First-principles data

r2SCAN molecular dynamics run on bare In0.5Ga0.5As(110), recoil ejection of Ga from the surface, kick 25° from the outward normal at a random open azimuth to the Ga atom, which has 3 Ga-As bonds to the surface and lies 0.84 Å below the highest atom, 1.46 nm² cell at 0 K, one trajectory after a recoil of 7.027 eV finished: restoring force on Ga at 13.35 fs = 1.87 eV/Å, restoring force on Ga at 26.7 fs = 2.50 eV/Å, restoring force on Ga at 44.28 fs = 0.63 eV/Å, restoring force on Ga at 60.37 fs = 0.85 eV/Å, restoring force on Ga at 77.48 fs = 0.98 eV/Å, restoring force on Ga at 99.28 fs = 0.93 eV/Å